Calculated properties

HSE06@PBE gives the (010) surface of CdZn2O3 [Imm2] (20.0 Å film) a theoretical direct gap Eg,dir of 1.722 eV.
PBE predicts that the neutral Ga vacancy (site 2 of 3) in Y2CoGa8 [#123] (vs. pure elements, 33 atoms/cell) has an E_f of 0.9 eV.